Calculated properties

| compound | space group | case | method | electron work function [eV] |
|---|---|---|---|---|
| trigonal Ti2Nb3Al | #164 | (01-11) facet | r2SCAN | 3.75 |